At the r²SCAN level, the (114) surface of FePt2Be [I4/mmm] shows a work function of 4.46 eV.
At the r²SCAN level, a hexagonal MnPtGa(10-13) slab [P6_3/mmc] shows a work function of 4.31 eV.
According to r²SCAN, a Ca3Pd7As4(111) slab [C2/m] has a work function of 3.90 eV.
According to r²SCAN, a Ti5Fe3(011) slab [Immm] has a work function of 4.00 eV.
At the r²SCAN level, the (211) facet of manganese distannide (MnSn2) [I4/mcm] shows a work function of 4.21 eV.
According to r²SCAN, a GdGaSn2(110) slab [P4/mmm] has a work function of 4.04 eV.
At the r²SCAN level, the (310) surface of V5Pt [C2/m] shows a work function of 4.65 eV.
According to r²SCAN, a SrNiPdBi2(100) slab [P2_1/m] (spin polarisation off) has a work function of 3.84 eV.
According to r²SCAN, the (110) surface of Fe2Pt [I4/mmm] has a work function of 4.83 eV.
At the r2SCAN+rVV10 level, the (001) surface of Nd3Bi7 [Immm] shows a work function of 4.32 eV.
At the r²SCAN level, the (0001) surface of Sc5MgCo4 [R-3m] shows a work function of 3.07 eV.
According to r²SCAN, a Ta4NiGa(221) slab [P4/mcc] (spin polarisation off) has a work function of 4.26 eV.